Calculated properties

a single Pd adatom on Rh(110) / PBEsol / nearest-neighbor Rh distance at the saddle point of the minimum-barrier hop: 2.47 angstrom / adatom height at the transition state of the easiest hop, relative to the clean surface's outermost atom: 1.39 angstrom / Bader charge at the transition state of the lowest-barrier hop: -0.07 e / absolute value of the Hirshfeld-projected spin moment on the adatom, easiest-hop TS: 0.00 μ_B